First-principles data

When the reaction Mo(CO)6 → Mo(CO)5* + CO* at a full inhibitor layer of trimethoxy(propyl)silane (bound by Si(nPr)(OMe)3 → SiC5H13O2* + CH3O*; 1.7 per nm²) on clean TiN (100) facet (1.78 nm² supercell, gas pressure 10 Pa) is calculated with transition-state theory on r2SCAN+rVV10 (remark: not checked against measurements; an unconfirmed saddle; with estimated vibrations), the log10 of the prefactor of the reaction from the adsorbed state in s⁻¹ (250 °C) is 13.1 and the log10 of the rate constant of the reaction from the adsorbed state in s⁻¹ (250 °C) is 5.1.
We ran transition-state theory on r2SCAN+rVV10 on the reaction MoO2Cl2 → MoO2Cl* + Cl* (opening one of the surface's Si-Si bonds) on Si(100)-(2×1), with one H on each dimer atom (1.18 nm² cell, gas at 10 Pa) (remark: this method missed its lab check on sticking probabilities; a lower path may exist; a lower, reacted state exists; a spin crossing wasn't calculated; other bonds change too; with estimated vibrations) and found that its log10 of the prefactor of the reaction from the adsorbed state in s⁻¹ (250 °C) is 12.0 and its log10 of the rate constant of the reaction from the adsorbed state in s⁻¹ (250 °C) is 0.1.